formula  space group  case  functional  computed band gap [eV]
Th2N2S(11-20) surface  P-3m1  12.0 Å film  HSE06 hybrid DFT  2.36
SnInSr2(110) surface  Fm-3m  8.5 Å film  HSE06 hybrid DFT  0.00